Simulation summary

PbCs2Br6 (No. 225) was studied in HSEsol, where its magnetic moment equals 0.0 μB/atom. PbBrCl (No. 62) was studied in HSEsol, where its magnetic moment equals 0.0 μB/atom. Within r2SCAN+U, Ag3CoF6 (P21/c) is found to have a magnetic moment of 0.0 μB/atom. CdZnPN3 (Cc) was studied in HSEsol, where its magnetic moment equals 0.0 μB/atom. Within r2SCAN+D4, PI3Cl6 (P1) is found to have a magnetic moment of 0.0 μB/atom. Within DFT-PBE, Ga2CuCoSc2 (No. 11) is found to have a magnetic moment of 0.0 μB/atom. KSbO3 (Fd-3m) was studied in DFT-HSE06, where its magnetic moment equals 0.0 μB/atom. Be7Cu3B2 (No. 160) was studied in DFT-PBE, where its magnetic moment equals 0.0 μB/atom.